tetragonal YScAgCu in P4mm by PET-OMat-S (machine-learned potential) => second-order elastic constant C44 33.31 GPa, ν_H 0.327, longitudinal wave velocity of the polycrystalline aggregate 4.242 km/s, transverse wave speed c_T in a polycrystalline solid 2.152 km/s, Debye temperature derived from elastic moduli 262.2 K
tetragonal Fe2NiGa in P4/mmm by PET-OMat-S (machine-learned potential) => second-order elastic constant C44 92.41 GPa, ν_H 0.327
rhombohedral SrNiAl2 in R3m by PET-OMat-S (machine-learned potential) => second-order elastic constant C44 17.38 GPa, ν_H 0.267, longitudinal wave velocity of the polycrystalline aggregate 5.040 km/s, transverse wave speed c_T in a polycrystalline solid 2.840 km/s, Debye temperature derived from elastic moduli 334.4 K
hexagonal Fr3OI in P6_3/mmc by PET-MAD-S 1.6 (machine-learned potential) => second-order elastic constant C44 0.63 GPa, ν_H 0.347, longitudinal wave velocity of the polycrystalline aggregate 1.432 km/s, transverse wave speed c_T in a polycrystalline solid 0.693 km/s, Debye temperature derived from elastic moduli 65.53 K
BaIrNiSi2 in I-4m2 by MACE-MPA-0 (machine-learned potential) => second-order elastic constant C44 46.31 GPa, ν_H 0.298, longitudinal wave velocity of the polycrystalline aggregate 4.113 km/s, transverse wave speed c_T in a polycrystalline solid 2.208 km/s, Debye temperature derived from elastic moduli 268.3 K
hexagonal ZrAuIn in P-62m by PET-OMat-S (machine-learned potential) => second-order elastic constant C44 64.45 GPa, ν_H 0.325, longitudinal wave velocity of the polycrystalline aggregate 3.999 km/s, transverse wave speed c_T in a polycrystalline solid 2.038 km/s, Debye temperature derived from elastic moduli 246.5 K
hexagonal BaAuO2 in P6_3/mmc by PBEsol => second-order elastic constant C44 6.40 GPa, ν_H 0.403, longitudinal wave velocity of the polycrystalline aggregate 3.140 km/s, transverse wave speed c_T in a polycrystalline solid 1.268 km/s, Debye temperature derived from elastic moduli 151.3 K
monoclinic InTiO2 in C2/m by MACE-MPA-0 (machine-learned potential) => second-order elastic constant C44 28.51 GPa, ν_H 0.340, longitudinal wave velocity of the polycrystalline aggregate 5.419 km/s, transverse wave speed c_T in a polycrystalline solid 2.670 km/s, Debye temperature derived from elastic moduli 359.4 K
hexagonal La3CSb in P6_3/mmc by PET-MAD-S 1.6 (machine-learned potential) => second-order elastic constant C44 1.44 GPa, ν_H 0.364, longitudinal wave velocity of the polycrystalline aggregate 2.813 km/s, transverse wave speed c_T in a polycrystalline solid 1.301 km/s, Debye temperature derived from elastic moduli 144.3 K
trigonal InAlPSb in P3m1 by PET-MAD-S 1.6 (machine-learned potential) => second-order elastic constant C44 22.74 GPa, ν_H 0.288, empirically estimated Vickers hardness 4.230 GPa, longitudinal wave velocity of the polycrystalline aggregate 4.597 km/s, transverse wave speed c_T in a polycrystalline solid 2.509 km/s, Debye temperature derived from elastic moduli 276.1 K
hexagonal FeNi7 in P-6m2 by PET-OMat-S (machine-learned potential) => second-order elastic constant C44 60.18 GPa, ν_H 0.307
FePd2Cu in I4/mmm by PET-OMat-S (machine-learned potential) => second-order elastic constant C44 93.24 GPa, ν_H 0.340, longitudinal wave velocity of the polycrystalline aggregate 4.800 km/s, transverse wave speed c_T in a polycrystalline solid 2.364 km/s, Debye temperature derived from elastic moduli 329.4 K
tetragonal Ru3RhAl4 in I4/mmm by PET-OMAD-S (machine-learned potential) => second-order elastic constant C44 121.2 GPa, ν_H 0.276, longitudinal wave velocity of the polycrystalline aggregate 6.492 km/s, transverse wave speed c_T in a polycrystalline solid 3.613 km/s, Debye temperature derived from elastic moduli 508.0 K
tetragonal Ti2RuAu in P4/mmm by PET-OMat-S (machine-learned potential) => second-order elastic constant C44 59.79 GPa, ν_H 0.355, longitudinal wave velocity of the polycrystalline aggregate 4.799 km/s, transverse wave speed c_T in a polycrystalline solid 2.273 km/s, Debye temperature derived from elastic moduli 302.1 K
Ta3WMn2 in P4/mmm by MACE-MPA-0 (machine-learned potential) => second-order elastic constant C44 88.55 GPa, ν_H 0.333, longitudinal wave velocity of the polycrystalline aggregate 5.278 km/s, transverse wave speed c_T in a polycrystalline solid 2.644 km/s, Debye temperature derived from elastic moduli 355.0 K
tetragonal Mn8Co in I4/mmm by MEAM (force field) (remark: not the ground state) => second-order elastic constant C44 63.97 GPa, ν_H 0.366, longitudinal wave velocity of the polycrystalline aggregate 5.154 km/s, transverse wave speed c_T in a polycrystalline solid 2.367 km/s, Debye temperature derived from elastic moduli 344.5 K
Cu7GaSi2 in I4/mmm by MACE-MPA-0 (machine-learned potential) => second-order elastic constant C44 52.63 GPa, ν_H 0.356, longitudinal wave velocity of the polycrystalline aggregate 4.786 km/s, transverse wave speed c_T in a polycrystalline solid 2.261 km/s, Debye temperature derived from elastic moduli 317.3 K
TaAu4 in I4/mmm by PET-MAD-S 1.6 (machine-learned potential) => second-order elastic constant C44 41.06 GPa, ν_H 0.383, longitudinal wave velocity of the polycrystalline aggregate 3.137 km/s, transverse wave speed c_T in a polycrystalline solid 1.369 km/s, Debye temperature derived from elastic moduli 176.9 K
tetragonal Ti5WMn4 in P4/mmm by MACE-MPA-0 (machine-learned potential) => second-order elastic constant C44 42.60 GPa, ν_H 0.359, longitudinal wave velocity of the polycrystalline aggregate 5.487 km/s, transverse wave speed c_T in a polycrystalline solid 2.571 km/s, Debye temperature derived from elastic moduli 359.1 K
tetragonal Fe5CoNi4 in P4/m by SevenNet-l3i5 (machine-learned potential) (remark: doubtful: it relaxed to a cell whose proportions differ from the given one's by over 8%) => second-order elastic constant C44 111.9 GPa, ν_H 0.365, longitudinal wave velocity of the polycrystalline aggregate 6.004 km/s, transverse wave speed c_T in a polycrystalline solid 2.766 km/s, Debye temperature derived from elastic moduli 413.1 K
trigonal TiV3C2P2 in P3m1 by PET-MAD-S 1.6 (machine-learned potential) => second-order elastic constant C44 201.1 GPa, ν_H 0.218, longitudinal wave velocity of the polycrystalline aggregate 8.821 km/s, transverse wave speed c_T in a polycrystalline solid 5.298 km/s, Debye temperature derived from elastic moduli 775.0 K
tetragonal SrCuZnGe2 in P4/nmm by MACE-MPA-0 (machine-learned potential) => second-order elastic constant C44 17.57 GPa, ν_H 0.329, longitudinal wave velocity of the polycrystalline aggregate 3.871 km/s, transverse wave speed c_T in a polycrystalline solid 1.955 km/s, Debye temperature derived from elastic moduli 239.8 K
Hf6In2N in P-3m1 by PET-OMAD-S (machine-learned potential) => second-order elastic constant C44 53.01 GPa, ν_H 0.304, longitudinal wave velocity of the polycrystalline aggregate 3.839 km/s, transverse wave speed c_T in a polycrystalline solid 2.038 km/s, Debye temperature derived from elastic moduli 254.1 K
trigonal Ca2SnTe3 in P-3m1 by PET-OMat-S (machine-learned potential) => second-order elastic constant C44 31.49 GPa, ν_H 0.244, longitudinal wave velocity of the polycrystalline aggregate 3.743 km/s, transverse wave speed c_T in a polycrystalline solid 2.177 km/s, Debye temperature derived from elastic moduli 223.9 K
rhombohedral La8Ir3 in R-3 by MACE-MPA-0 (machine-learned potential) => second-order elastic constant C44 13.33 GPa, ν_H 0.347, longitudinal wave velocity of the polycrystalline aggregate 2.280 km/s, transverse wave speed c_T in a polycrystalline solid 1.104 km/s, Debye temperature derived from elastic moduli 115.2 K
hexagonal V4AuC3 in P6_3/mmc by PET-OMat-S (machine-learned potential) => second-order elastic constant C44 90.78 GPa, ν_H 0.282
Au4In in I4/m by PET-OMat-S (machine-learned potential) => second-order elastic constant C44 22.02 GPa, ν_H 0.436, longitudinal wave velocity of the polycrystalline aggregate 2.849 km/s, transverse wave speed c_T in a polycrystalline solid 0.956 km/s, Debye temperature derived from elastic moduli 122.0 K
hexagonal ZrCu2Ga in P6_3/mmc by PET-OMat-S (machine-learned potential) => second-order elastic constant C44 59.18 GPa, ν_H 0.310, longitudinal wave velocity of the polycrystalline aggregate 4.988 km/s, transverse wave speed c_T in a polycrystalline solid 2.618 km/s, Debye temperature derived from elastic moduli 350.0 K
tetragonal In4AlSb5 in I-4m2 by PBEsol => second-order elastic constant C44 28.28 GPa, ν_H 0.288, empirically estimated Vickers hardness 3.293 GPa, longitudinal wave velocity of the polycrystalline aggregate 3.676 km/s, transverse wave speed c_T in a polycrystalline solid 2.004 km/s, Debye temperature derived from elastic moduli 206.5 K
tetragonal Pt2Pd9Cu in P4/mmm by PET-MAD-S 1.6 (machine-learned potential) => second-order elastic constant C44 68.46 GPa, ν_H 0.378
trigonal GaAl3AsSb3 in P3m1 by MACE-MPA-0 (machine-learned potential) => second-order elastic constant C44 23.16 GPa, ν_H 0.293, empirically estimated Vickers hardness 3.873 GPa, longitudinal wave velocity of the polycrystalline aggregate 4.509 km/s, transverse wave speed c_T in a polycrystalline solid 2.440 km/s, Debye temperature derived from elastic moduli 265.5 K
hexagonal CrNi5 in P-62m by r2SCAN (remark: doubtful) => second-order elastic constant C44 69.35 GPa, ν_H 0.310, longitudinal wave velocity of the polycrystalline aggregate 6.028 km/s, transverse wave speed c_T in a polycrystalline solid 3.166 km/s, Debye temperature derived from elastic moduli 475.4 K